Simulation summary

With r²SCAN+rVV10, we obtain for La10Cu2Sn3Bi3 [P-62m, No. 189] a net magnetization of 0.32 μB per atom.
Calculations on CeMg2Ni9 [R-3m, No. 166] with r²SCAN yield a net magnetization of 0.21 μB per atom.
Calculations on CaZn2O3 [Immm, No. 71] with r²SCAN yield a net magnetization of 0.00 μB per atom.
With r²SCAN+rVV10, we obtain for alpha-GeS a net magnetization of 0.00 μB per atom.